Calculations on the reaction Al(Cp)* → Al* + (Cp)* on Al/Cu-terminated η2-CuAl(001) (axes b < c < a) with RPBE//rev-vdW-DF2 (remark: only an estimate, as no saddle converged) yield an activation barrier from the adsorbed reactant of 0.43 eV and an energy of the transition state relative to the gas-phase reactant of -0.38 eV. With HSE06+rVV10 on r²SCAN+rVV10 geometries, we obtain for single Cd atom on freestanding monolayer 1H-WS2 with one W and its six coordinating S atoms removed (where it lands, in a periodic sheet of 74 atoms) a highest filled level relative to the vacuum (on the atom's side) of -5.98 eV and a lowest empty level relative to the vacuum (on the atom's side) of -5.55 eV.